Simulation summary

Task: estimate the TM result for TiCoSi [P-62m] (-4.5% biaxial strain in the (10-10) plane, other dimensions held).
Answer: N(E) within ~0.2 eV of EF 0.695 states/eV per atom

Q: What does DFT-r2SCAN give for VCr₂GaB₄ [Pmmm]?
A: The heat of formation is -0.44 eV/atom.

Q: What does DFT-r2SCAN give for MnFe₈Pt₃ [Pmmm] (remark: not the ground state; doubtful: it relaxed to a cell whose proportions differ from the given one's by over 8%)?
A: The magnetic moment per atom is 2.40 μ_B/atom.

Task: estimate the DFT-r2SCAN result for Mg2V2O7 [P-1] (-1.5% biaxial strain in the (001) plane).
Answer: calculated direct band gap 3.155 eV